Relaxed structures from a DFT study of these cases:
- Si on Ga's site with added H near the interface of Al2O3 on GaN(0001)
- Si on Ga's site near the interface of Al2O3 on GaN(0001)

They can include metastable forms and reference structures, such as a clean host or a free molecule. Learned potentials proposed many of the starting structures, and made any amorphous part.

A periodic cell (Al52Ga74H4N75O79Si, net moment 1 μB), relaxed in r2SCAN:
285
Lattice="11.4785 0 0 -0.4415 11.47 0 -0.3313 -0.3754 23.6772" pbc="T T T"
N 7.857 5.494 0.032
N 0.793 10.083 0.035
N 8.735 2.455 0.111
N 2.522 4.001 0.062
N 10.95 4.78 0.123
N 6.958 8.552 0.149
N 6.535 0.167 0.231
N 0.332 1.683 0.188
N 4.746 6.261 0.173
N 1.68 7.056 0.249
N 3.9 9.359 0.186
N 10.039 7.83 0.293
N 9.152 10.891 0.282
Ga 5.155 1.48 0.669
Ga 2.155 2.191 0.696
Ga 7.348 3.736 0.676
Ga 4.307 4.46 0.746
Ga 2.542 10.623 0.745
Ga 10.471 3.002 0.773
Ga 1.223 5.234 0.798
Ga 9.57 5.999 0.803
Ga 6.554 6.747 0.776
Ga 3.476 7.568 0.822
Ga 0.339 8.351 0.833
Ga 5.663 9.823 0.83
Ga 10.964 11.333 0.8
Ga 8.294 0.728 0.855
Ga 8.679 9.085 0.887
N 5.18 1.431 2.66
N 2.107 2.19 2.669
N 10.496 2.96 2.723
N 7.389 3.719 2.674
N 4.302 4.478 2.709
N 1.223 5.25 2.74
N 6.528 6.777 2.734
N 2.537 10.611 2.708
N 10.948 11.363 2.741
N 8.282 0.681 2.781
N 9.605 6.003 2.752
N 3.433 7.552 2.757
N 0.349 8.319 2.768
N 8.717 9.082 2.809
N 5.643 9.844 2.766
Ga 3.428 0.924 3.343
Ga 5.635 3.203 3.333
Ga 6.501 0.175 3.37
Ga 0.349 1.685 3.36
Ga 8.719 2.474 3.374
Ga 2.545 3.962 3.358
Ga 10.936 4.737 3.386
Ga 7.835 5.486 3.366
Ga 4.759 6.259 3.357
Ga 1.669 7.03 3.389
Ga 10.051 7.791 3.388
Ga 6.951 8.558 3.411
Ga 3.864 9.346 3.376
Ga 0.792 10.101 3.399
Ga 9.174 10.874 3.404
N 6.512 0.162 5.323
N 3.419 0.911 5.308
N 0.341 1.669 5.322
N 8.731 2.45 5.332
N 5.639 3.202 5.298
N 2.536 3.961 5.321
N 10.934 4.728 5.345
N 7.843 5.496 5.322
N 4.755 6.269 5.314
N 1.66 7.019 5.34
N 10.053 7.786 5.342
N 3.861 9.337 5.333
N 0.779 10.085 5.345
N 6.961 8.568 5.357
N 9.178 10.86 5.356
Ga 4.312 4.477 5.925
Ga 3.428 7.544 5.948
Ga 8.28 0.661 5.968
Ga 5.18 1.426 5.952
Ga 2.099 2.177 5.972
Ga 10.5 2.939 5.977
Ga 7.399 3.716 5.961
Ga 1.218 5.236 5.98
Ga 9.604 6.003 5.97
Ga 6.524 6.775 5.955
Ga 0.338 8.299 5.966
Ga 8.74 9.069 5.981
Ga 5.63 9.851 5.966
Ga 2.535 10.605 5.979
Ga 10.944 11.36 5.995
N 8.282 0.641 7.927
N 5.164 1.422 7.906
N 2.09 2.167 7.94
N 10.509 2.919 7.943
N 7.405 3.715 7.921
N 4.311 4.485 7.875
N 9.601 6 7.936
N 6.531 6.791 7.907
N 3.416 7.546 7.908
N 0.34 8.282 7.923
N 8.764 9.059 7.945
N 5.628 9.859 7.922
N 2.513 10.59 7.944
N 1.208 5.232 7.963
N -0.519 11.33 7.966
Ga 8.729 2.423 8.549
Ga 5.624 3.203 8.515
Ga 2.567 3.949 8.527
Ga 4.759 6.273 8.488
Ga 1.664 7.028 8.539
Ga 6.971 8.591 8.525
Ga 3.861 9.335 8.539
Ga 6.501 0.182 8.572
Ga 3.414 0.894 8.583
Ga 0.339 1.633 8.62
Ga 10.895 4.712 8.576
Ga 7.833 5.507 8.566
Ga 10.074 7.764 8.575
Ga 0.775 10.029 8.615
Ga 9.183 10.855 8.583
N 4.752 6.305 10.418
N 6.469 0.238 10.53
N 3.374 0.859 10.548
N 8.733 2.421 10.493
N 5.616 3.221 10.455
N 2.593 3.956 10.491
N 7.816 5.529 10.54
N 7.004 8.64 10.466
N 3.851 9.346 10.482
N 9.211 10.857 10.534
N 0.333 1.564 10.619
N 10.863 4.701 10.559
N 1.601 7.063 10.571
N 10.21 7.748 10.582
N 0.756 9.809 10.659
Ga 7.389 3.696 11.049
Ga 1.204 5.176 10.981
Ga 10.473 2.878 11.147
Ga 4.366 4.537 11.071
Ga 6.492 6.852 11.087
Ga 3.472 7.576 11.09
Ga 8.787 9.09 11.099
Ga 5.629 9.908 11.079
Ga 8.267 0.644 11.199
Ga 5.106 1.496 11.197
Ga 2.104 2.172 11.152
Si 0.348 8.148 11.212
Ga 2.524 10.541 11.231
Ga 9.547 5.984 11.295
Ga -0.529 11.215 11.321
H 8.309 0.571 12.733
O 1.132 4.975 12.817
O 7.313 3.336 12.874
O 4.809 4.799 12.906
O 6.558 7.391 12.851
O 3.871 7.522 12.89
O 0.321 7.798 12.872
O 9.065 8.961 12.931
O 5.291 10.029 12.886
O 4.669 1.992 12.993
O 1.844 2.378 12.982
O 10.422 2.983 13.097
O 9.046 6.156 13.144
O -0.29 10.713 13.13
O 2.52 10.778 13.098
Al 8.116 7.675 13.676
Al 5.619 3.336 13.755
Al 0.582 3.511 13.751
Al 5.274 8.424 13.814
Al 8.744 2.924 13.894
Al 4.054 6.075 13.904
Al 0.877 6.369 13.852
Al 4.121 10.94 13.987
Al 10.474 9.276 14.134
Al 1.122 11.069 14.326
Al 2.984 2.335 14.37
O 2.436 6.212 14.719
O 8.677 1.36 14.768
O -0.245 5.331 14.836
Al 9.384 5.774 14.921
O 6.951 8.652 14.852
O 5.582 0.506 15.003
O 4.148 3.613 14.98
O 4.263 9.458 14.995
O 5.064 6.876 15.08
O 9.656 7.688 15.088
O 3.137 0.681 15.155
O 6.675 3.008 15.226
O 8.982 4.069 15.163
O 0.651 9.489 15.178
O 9.402 10.312 15.242
O 0.477 0.715 15.259
O 1.456 3.085 15.272
Al 10.181 0.561 15.395
Al 7.052 1.21 15.603
O 7.543 5.996 15.648
Al 7.926 9.679 15.95
Al 6.487 7.348 16.132
Al 7.462 4.27 16.269
Al 4.537 0.87 16.503
Al 2.486 6.551 16.454
Al 0.705 2.054 16.619
Al -0.086 5.221 16.641
O 7.241 11.126 16.582
Al 4.323 3.98 16.709
Al 4.102 9.213 16.687
O 10.368 1.621 16.786
O 0.767 6.75 16.818
O 2.66 8.248 16.818
O 9.762 5.878 16.939
Al 0.931 8.885 16.851
Al 9.576 7.651 17.043
O 7.939 8.307 17.081
O 6.167 1.492 17.216
O 3.814 2.379 17.267
O 5.908 4.554 17.348
O 3.188 5.233 17.379
O 5.342 8.089 17.362
O 10.707 8.947 17.428
O 0.199 3.705 17.462
O 4.017 10.799 17.481
O 8.509 3.873 17.749
Al 9.508 2.484 18.018
Al 7.129 0.393 18.097
O 1.535 1.429 18.123
O 1.52 9.81 18.424
O 8.504 1.201 18.743
Al 9.057 5.394 18.698
Al 3.295 2.321 18.962
O 9.666 7.228 18.997
Al 5.069 7.694 19.071
Al 10.282 9.365 19.11
Al 1.553 -0.036 19.156
Al 5.884 4.647 19.185
Al 0.335 3.519 19.342
O 5.918 10.82 19.28
O -0.623 11.074 19.278
O 10.568 2.258 19.44
O 2.164 3.695 19.371
O 10.711 4.992 19.41
Al 2.919 5.346 19.374
O 4.637 6.022 19.389
O 1.649 6.656 19.43
O 3.742 8.832 19.419
O 8.689 10.155 19.367
Al 4.107 10.667 19.387
O 3.394 0.596 19.59
Al 1.932 8.462 19.639
Al 9.881 0.55 19.681
O 4.819 3.268 19.656
O 7.527 5.216 19.697
Al -0.221 6.69 19.827
O 6.499 8.111 19.938
Al 7.125 9.7 19.874
O 0.093 8.518 20.072
O 1.581 -0.296 21.115
O 6.735 2.088 21.328
O 0.529 3.647 21.286
O 3.038 5.161 21.299
O 3.975 10.623 21.331
O 9.339 0.655 21.407
O 3.4 2.287 21.535
Al 5.239 2.939 21.545
O 5.796 4.778 21.521
O 2.032 8.642 21.461
O 8.959 3.863 21.57
Al 7.594 5.136 21.649
O 10.766 6.321 21.554
O 7.247 9.768 21.641
Al 3.152 0.457 21.676
O 8.014 6.926 21.722
O 4.825 7.643 21.733
O 10.024 9.272 21.743
Al 2.231 3.652 21.844
Al 0.474 9.592 21.771
Al 8.342 2.144 21.907
Al 10.604 4.519 21.925
Al 6.627 8.077 21.893
Al 4.473 5.899 21.996
Al 3.655 9.001 22.012
Al 9.618 7.534 22.148
Al 8.769 10.494 22.142
H -0.024 1.287 22.843
H 6.241 -0.24 22.887
H 1.35 6.707 22.906
N 3.086 0.507 23.644
N 5.257 2.86 23.637

A periodic cell (Al52Ga74H4N75O79Si, charge -1), relaxed in HSE06:
285
Lattice="11.4785 0 0 -0.4415 11.47 0 -0.3313 -0.3754 23.6772" pbc="T T T"
N 7.867 5.491 0.029
N 0.804 10.077 0.03
N 8.749 2.452 0.111
N 2.533 3.998 0.081
N 10.963 4.779 0.108
N 6.973 8.547 0.147
N 6.55 0.164 0.232
N 0.349 1.679 0.184
N 4.759 6.257 0.158
N 1.696 7.053 0.245
N 3.92 9.358 0.182
N 10.054 7.824 0.279
N 9.165 10.88 0.268
Ga 5.171 1.474 0.677
Ga 2.171 2.183 0.698
Ga 7.363 3.732 0.668
Ga 4.321 4.463 0.746
Ga 2.557 10.616 0.737
Ga 8.313 0.721 0.843
Ga 10.487 3.001 0.759
Ga 1.23 5.234 0.792
Ga 9.585 5.994 0.787
Ga 6.566 6.742 0.764
Ga 3.495 7.565 0.808
Ga 0.352 8.346 0.82
Ga 5.681 9.819 0.826
Ga 10.975 11.327 0.785
Ga 8.696 9.076 0.874
N 5.202 1.429 2.663
N 2.131 2.183 2.664
N 10.518 2.955 2.709
N 7.409 3.716 2.664
N 4.325 4.476 2.705
N 1.242 5.245 2.731
N 9.626 5.997 2.735
N 6.547 6.771 2.722
N 3.458 7.549 2.742
N 2.558 10.607 2.7
N 10.968 11.357 2.724
N 8.303 0.674 2.767
N 0.369 8.316 2.752
N 8.738 9.077 2.795
N 5.664 9.84 2.759
Ga 3.45 0.919 3.343
Ga 0.372 1.677 3.346
Ga 5.658 3.201 3.334
Ga 2.568 3.957 3.348
Ga 6.525 0.17 3.366
Ga 8.738 2.469 3.359
Ga 10.955 4.733 3.376
Ga 7.857 5.482 3.357
Ga 4.781 6.257 3.354
Ga 1.692 7.028 3.371
Ga 10.072 7.784 3.373
Ga 6.973 8.551 3.4
Ga 3.884 9.341 3.368
Ga 0.812 10.099 3.387
Ga 9.196 10.869 3.392
N 6.537 0.159 5.311
N 3.447 0.909 5.302
N 0.374 1.658 5.297
N 8.748 2.444 5.305
N 5.669 3.2 5.291
N 2.569 3.95 5.299
N 10.962 4.719 5.323
N 7.871 5.492 5.304
N 4.782 6.264 5.305
N 1.691 7.018 5.307
N 10.082 7.779 5.316
N 6.986 8.562 5.338
N 3.884 9.334 5.317
N 0.807 10.086 5.325
N 9.206 10.859 5.337
Ga 10.523 2.919 5.948
Ga 4.339 4.471 5.926
Ga 3.453 7.541 5.941
Ga 0.368 8.295 5.944
Ga 8.307 0.659 5.962
Ga 5.209 1.426 5.956
Ga 2.123 2.174 5.971
Ga 7.431 3.717 5.965
Ga 1.256 5.233 5.95
Ga 9.633 5.997 5.969
Ga 6.555 6.767 5.956
Ga 8.77 9.064 5.961
Ga 5.655 9.846 5.952
Ga 2.562 10.604 5.977
Ga -0.506 11.357 5.992
N 8.31 0.636 7.909
N 5.198 1.426 7.901
N 2.116 2.167 7.928
N 10.529 2.871 7.879
N 7.446 3.719 7.911
N 4.345 4.475 7.864
N 1.27 5.231 7.896
N 9.65 5.987 7.911
N 6.567 6.783 7.895
N 3.445 7.544 7.889
N 0.384 8.282 7.877
N 8.797 9.055 7.9
N 5.651 9.854 7.893
N 2.548 10.596 7.932
N -0.484 11.325 7.95
Ga 8.762 2.421 8.549
Ga 5.67 3.21 8.526
Ga 2.596 3.948 8.538
Ga 10.96 4.666 8.515
Ga 4.788 6.266 8.478
Ga 1.682 7.019 8.517
Ga 7.008 8.593 8.493
Ga 3.89 9.332 8.533
Ga 6.533 0.169 8.562
Ga 3.443 0.905 8.589
Ga 0.367 1.633 8.632
Ga 7.892 5.511 8.613
Ga 10.118 7.759 8.567
Ga 0.807 10.02 8.606
Ga 9.213 10.844 8.568
N 11.055 4.512 10.374
N 4.743 6.305 10.4
N 7.043 8.661 10.413
N 6.503 0.211 10.503
N 3.414 0.884 10.542
N 8.759 2.422 10.488
N 5.662 3.225 10.457
N 2.65 3.948 10.492
N 1.595 7.06 10.528
N 10.266 7.876 10.485
N 3.873 9.336 10.467
N 9.23 10.864 10.507
N 0.385 1.522 10.629
N 7.827 5.548 10.557
N 0.822 9.833 10.623
Ga 1.221 5.155 10.969
Ga 6.5 6.866 11.018
Ga 8.845 9.066 11.045
Ga 10.519 2.866 11.132
Ga 7.436 3.733 11.075
Ga 4.4 4.532 11.076
Ga 3.445 7.563 11.055
Ga 5.65 9.889 11.099
Ga 8.297 0.643 11.179
Ga 5.172 1.485 11.176
Ga 2.133 2.187 11.204
Si 0.351 8.172 11.165
Ga 2.561 10.565 11.211
Ga -0.504 11.189 11.284
Ga 9.701 5.867 11.649
H 8.317 0.54 12.717
O 6.242 7.683 12.678
O 1.208 5.01 12.812
O 7.304 3.331 12.892
O 4.737 4.779 12.937
O 3.647 7.507 12.881
O 0.329 7.902 12.853
O 8.997 8.92 12.911
O 5.128 10.115 12.869
O 4.809 1.863 12.977
O 1.839 2.455 13.044
O 10.415 2.973 13.098
O -0.342 10.666 13.092
O 2.446 10.886 13.062
Al 7.758 7.849 13.527
O 8.318 6.25 13.554
Al 5.594 3.294 13.756
Al 0.508 3.629 13.791
Al 0.738 6.383 13.812
Al 4.984 8.494 13.763
Al 8.745 2.995 13.909
Al 3.922 6.075 13.905
Al 4.034 11.112 13.972
Al 10.457 9.18 14.102
Al 1.044 11.08 14.245
Al 2.82 2.389 14.53
O 8.666 1.407 14.765
O -0.293 5.21 14.777
O 2.317 6.239 14.764
O 6.887 8.694 14.882
O 4.087 3.588 15.004
Al 9.12 5.886 15.042
O 4.996 6.95 14.998
O 4.075 9.529 14.97
O 5.59 0.468 15.068
O 0.433 0.749 15.186
O 3.142 0.729 15.166
O 8.906 4.11 15.228
O 9.953 7.66 15.172
O 0.682 9.592 15.205
O 9.392 10.283 15.18
Al 10.137 0.529 15.348
O 6.612 3.002 15.261
O 1.344 3.113 15.37
Al 7.049 1.221 15.616
O 7.404 5.957 16.03
Al 7.939 9.688 15.952
Al 6.415 7.373 16.107
Al 7.399 4.208 16.384
Al 4.549 0.855 16.527
Al 2.334 6.481 16.513
Al 0.616 1.961 16.641
Al -0.227 5.052 16.571
O 7.293 11.156 16.585
Al 4.308 3.946 16.735
Al 4.003 9.188 16.655
O 10.334 1.418 16.848
O 2.533 8.212 16.867
Al 0.968 9.159 16.888
O 9.702 5.87 16.968
O 0.705 6.412 17.024
Al 9.698 7.673 17.022
O 8.042 8.345 17.059
O 6.164 1.469 17.249
O 3.795 2.348 17.295
O 5.29 8.106 17.339
O 5.859 4.415 17.45
O 3.222 5.234 17.402
O -0.079 3.546 17.496
O 10.798 8.978 17.488
O 3.975 10.771 17.481
O 8.51 3.817 17.809
Al 9.605 2.482 18.027
Al 7.172 0.402 18.105
O 1.497 1.396 18.128
O 1.575 9.888 18.484
Al 9.04 5.387 18.677
O 8.519 1.219 18.782
Al 3.291 2.326 18.984
O 9.721 7.266 19.015
Al 5.065 7.691 19.054
Al 1.53 -0.009 19.228
Al 5.871 4.628 19.238
Al 10.266 9.313 19.164
O 2.125 3.693 19.328
O 5.913 10.818 19.259
Al 0.304 3.497 19.374
Al 2.923 5.334 19.36
O 4.641 6.025 19.424
O 3.751 8.828 19.436
O 8.683 10.147 19.399
Al 4.092 10.668 19.363
O -0.626 11.029 19.364
O 10.589 2.205 19.517
O 10.687 4.973 19.456
O 1.69 6.66 19.489
O 3.388 0.615 19.62
Al 9.872 0.523 19.697
O 4.781 3.264 19.715
O 7.525 5.22 19.711
Al 1.95 8.464 19.65
Al -0.182 6.674 19.796
O 6.491 8.11 19.927
Al 7.107 9.701 19.869
O 0.136 8.518 20.097
O 1.589 -0.279 21.157
O 0.546 3.645 21.304
O 3.05 5.13 21.301
O 3.988 10.631 21.329
O 9.321 0.639 21.426
O 6.732 2.1 21.356
O 5.807 4.773 21.521
O 10.793 6.325 21.549
O 2.056 8.659 21.474
O 3.39 2.281 21.572
Al 5.231 2.937 21.569
O 8.964 3.859 21.583
Al 7.606 5.13 21.64
O 7.234 9.757 21.64
Al 3.168 0.456 21.684
O 8.023 6.922 21.721
O 4.839 7.642 21.744
O 10.026 9.258 21.731
Al 0.489 9.587 21.76
Al 8.347 2.139 21.903
Al 2.237 3.647 21.871
Al 10.61 4.529 21.897
Al 6.636 8.067 21.885
Al 4.481 5.895 21.971
Al 3.678 9.008 22.003
Al 9.634 7.523 22.13
Al 8.765 10.474 22.125
H -0.002 1.282 22.843
H 6.25 -0.243 22.891
H 1.361 6.704 22.904
N 3.106 0.502 23.657
N 5.266 2.857 23.652

A periodic cell (Al52Ga74H4N75O79Si, charge -1), relaxed in HSE06:
285
Lattice="11.4785 0 0 -0.4415 11.47 0 -0.3313 -0.3754 23.6772" pbc="T T T"
N 7.859 5.499 0.026
N 0.793 10.088 0.03
N 8.737 2.459 0.109
N 2.523 4.005 0.053
N 10.953 4.785 0.118
N 6.958 8.558 0.145
N 6.536 0.172 0.227
N 0.333 1.688 0.184
N 4.748 6.268 0.166
N 1.681 7.061 0.246
N 3.902 9.364 0.179
N 10.041 7.836 0.284
N 9.155 10.897 0.273
Ga 5.156 1.484 0.667
Ga 2.155 2.196 0.694
Ga 7.349 3.741 0.673
Ga 4.307 4.466 0.741
Ga 2.543 10.628 0.741
Ga 10.473 3.007 0.773
Ga 1.226 5.239 0.796
Ga 9.573 6.005 0.798
Ga 6.556 6.752 0.772
Ga 3.477 7.573 0.82
Ga 0.34 8.356 0.831
Ga 5.664 9.829 0.829
Ga 10.966 11.339 0.798
Ga 8.295 0.732 0.852
Ga 8.681 9.09 0.881
N 5.181 1.438 2.654
N 2.109 2.195 2.663
N 10.496 2.966 2.718
N 7.389 3.725 2.667
N 4.303 4.484 2.701
N 1.224 5.255 2.734
N 9.606 6.01 2.745
N 6.528 6.783 2.728
N 2.538 10.617 2.701
N 10.949 11.368 2.736
N 8.283 0.686 2.775
N 3.435 7.558 2.752
N 0.349 8.325 2.763
N 8.717 9.088 2.801
N 5.644 9.849 2.761
Ga 3.429 0.93 3.341
Ga 5.634 3.209 3.332
Ga 6.502 0.18 3.37
Ga 0.35 1.691 3.359
Ga 8.719 2.48 3.372
Ga 2.546 3.967 3.356
Ga 10.937 4.743 3.384
Ga 7.836 5.492 3.364
Ga 4.76 6.264 3.356
Ga 1.67 7.035 3.388
Ga 10.051 7.796 3.386
Ga 6.952 8.563 3.409
Ga 3.865 9.351 3.376
Ga 0.793 10.107 3.397
Ga 9.175 10.879 3.403
N 6.512 0.166 5.321
N 3.421 0.915 5.304
N 0.342 1.674 5.318
N 8.73 2.455 5.329
N 5.639 3.207 5.295
N 2.537 3.966 5.316
N 10.934 4.733 5.34
N 7.843 5.501 5.319
N 4.756 6.273 5.312
N 1.661 7.025 5.336
N 10.053 7.791 5.339
N 3.862 9.34 5.33
N 0.779 10.091 5.341
N 6.962 8.573 5.354
N 9.178 10.864 5.353
Ga 4.311 4.482 5.927
Ga 3.428 7.548 5.949
Ga 8.281 0.666 5.968
Ga 5.181 1.431 5.953
Ga 2.1 2.182 5.971
Ga 10.5 2.944 5.975
Ga 7.398 3.722 5.961
Ga 1.219 5.241 5.978
Ga 9.605 6.007 5.971
Ga 6.524 6.78 5.956
Ga 0.338 8.304 5.965
Ga 8.74 9.075 5.981
Ga 5.63 9.856 5.967
Ga 2.536 10.61 5.978
Ga 10.944 11.366 5.994
N 8.281 0.647 7.928
N 5.164 1.428 7.908
N 2.091 2.172 7.939
N 10.507 2.925 7.941
N 7.402 3.723 7.921
N 4.31 4.49 7.878
N 9.601 6.006 7.937
N 6.53 6.798 7.909
N 3.415 7.551 7.91
N 0.339 8.287 7.923
N 8.762 9.064 7.946
N 5.627 9.865 7.923
N 2.513 10.594 7.944
N 1.208 5.238 7.961
N -0.52 11.336 7.965
Ga 8.728 2.43 8.546
Ga 5.623 3.209 8.518
Ga 2.564 3.955 8.528
Ga 4.758 6.278 8.492
Ga 1.662 7.032 8.541
Ga 6.971 8.597 8.527
Ga 3.86 9.339 8.541
Ga 6.501 0.187 8.573
Ga 3.413 0.898 8.582
Ga 0.338 1.64 8.619
Ga 10.897 4.716 8.577
Ga 7.833 5.513 8.568
Ga 10.075 7.769 8.575
Ga 0.774 10.035 8.616
Ga 9.183 10.861 8.583
N 4.753 6.31 10.425
N 6.467 0.243 10.535
N 8.732 2.429 10.491
N 5.615 3.227 10.463
N 2.593 3.96 10.496
N 7.815 5.535 10.546
N 7.004 8.649 10.47
N 3.85 9.35 10.486
N 9.212 10.86 10.536
N 3.375 0.86 10.55
N 0.33 1.565 10.622
N 10.86 4.706 10.565
N 1.6 7.064 10.577
N 10.209 7.753 10.587
N 0.757 9.808 10.667
Ga 1.2 5.176 10.985
Ga 2.101 2.174 11.14
Ga 10.472 2.883 11.146
Ga 7.389 3.701 11.052
Ga 4.364 4.542 11.078
Ga 6.493 6.861 11.086
Ga 3.469 7.579 11.09
Ga 8.79 9.093 11.097
Ga 5.625 9.914 11.082
Ga 8.269 0.652 11.188
Ga 5.103 1.502 11.198
Si 0.347 8.147 11.216
Ga 2.523 10.543 11.234
Ga 9.546 5.991 11.298
Ga -0.527 11.215 11.319
H 8.318 0.596 12.729
O 1.123 4.958 12.827
O 7.311 3.336 12.88
O 4.802 4.801 12.923
O 6.554 7.406 12.853
O 3.874 7.53 12.893
O 0.32 7.79 12.875
O 9.064 8.969 12.935
O 5.283 10.035 12.891
O 4.664 1.999 13.004
O 1.858 2.361 12.978
O 10.426 2.974 13.108
O -0.291 10.708 13.137
O 2.517 10.779 13.11
O 9.033 6.173 13.156
Al 0.598 3.475 13.734
Al 8.11 7.687 13.675
Al 5.62 3.338 13.764
Al 0.873 6.359 13.849
Al 5.272 8.433 13.813
Al 8.744 2.931 13.899
Al 4.057 6.09 13.904
Al 4.116 10.943 13.996
Al 10.471 9.279 14.136
Al 1.115 11.059 14.324
Al 3.008 2.322 14.357
O 2.436 6.213 14.719
O 8.681 1.369 14.776
O -0.256 5.367 14.851
Al 9.378 5.791 14.924
O 6.952 8.658 14.856
O 5.586 0.509 15.005
O 4.158 3.596 14.997
O 4.267 9.463 15.003
O 5.063 6.889 15.083
O 9.638 7.704 15.101
O 3.15 0.681 15.163
O 6.684 3.011 15.232
O 8.976 4.086 15.161
O 0.644 9.486 15.185
O 9.406 10.323 15.245
O 0.484 0.711 15.261
O 1.461 3.076 15.263
Al 10.188 0.568 15.39
Al 7.055 1.213 15.602
O 7.537 6.003 15.676
Al 7.934 9.681 15.946
Al 6.485 7.36 16.131
Al 7.465 4.276 16.276
Al 4.543 0.871 16.505
Al 2.488 6.548 16.454
Al 0.715 2.057 16.614
Al -0.093 5.233 16.643
O 7.245 11.126 16.573
Al 4.329 3.971 16.721
Al 4.101 9.212 16.691
O 10.381 1.629 16.778
O 0.774 6.752 16.836
O 2.659 8.246 16.816
O 9.759 5.886 16.948
Al 0.925 8.869 16.852
Al 9.564 7.657 17.049
O 7.934 8.323 17.089
O 6.174 1.485 17.214
O 3.823 2.373 17.287
O 5.911 4.542 17.362
O 3.196 5.235 17.38
O 5.34 8.09 17.367
O 10.705 8.942 17.436
O 0.202 3.713 17.455
O 4.022 10.798 17.484
O 8.519 3.875 17.75
Al 9.521 2.488 18.009
Al 7.139 0.388 18.087
O 1.53 1.435 18.128
O 1.516 9.807 18.423
O 8.516 1.198 18.724
Al 9.062 5.394 18.7
Al 3.305 2.326 18.98
O 9.664 7.225 19.003
Al 5.068 7.7 19.075
Al 10.289 9.37 19.115
Al 1.556 -0.034 19.153
Al 5.888 4.652 19.196
Al 0.34 3.521 19.333
O 5.926 10.822 19.274
O -0.621 11.078 19.28
O 10.57 2.263 19.434
O 2.167 3.7 19.369
O 10.719 4.996 19.401
Al 2.924 5.349 19.374
O 4.64 6.028 19.389
O 1.654 6.66 19.436
O 3.741 8.837 19.416
O 8.696 10.158 19.373
Al 4.111 10.669 19.383
O 3.393 0.595 19.585
Al 1.931 8.466 19.637
Al 9.883 0.555 19.677
O 4.821 3.276 19.666
O 7.533 5.215 19.698
Al -0.22 6.692 19.823
O 6.496 8.121 19.94
Al 7.13 9.704 19.874
O 0.095 8.516 20.072
O 1.586 -0.297 21.108
O 6.742 2.109 21.327
O 0.533 3.656 21.277
O 3.046 5.161 21.293
O 3.975 10.626 21.322
O 9.335 0.661 21.399
O 3.397 2.286 21.52
O 5.801 4.789 21.513
O 10.762 6.322 21.546
O 2.034 8.649 21.455
Al 5.243 2.949 21.553
O 8.965 3.868 21.571
O 7.252 9.77 21.638
Al 3.152 0.457 21.673
Al 7.599 5.141 21.654
O 8.014 6.932 21.718
O 4.825 7.649 21.726
O 10.028 9.276 21.735
Al 2.233 3.655 21.838
Al 0.478 9.597 21.77
Al 8.344 2.153 21.91
Al 10.607 4.523 21.923
Al 6.629 8.082 21.894
Al 4.477 5.904 21.992
Al 3.655 9.006 22.007
Al 9.619 7.538 22.142
Al 8.773 10.498 22.134
H -0.025 1.292 22.843
H 6.244 -0.239 22.886
H 1.351 6.713 22.905
N 3.088 0.512 23.636
N 5.256 2.867 23.63
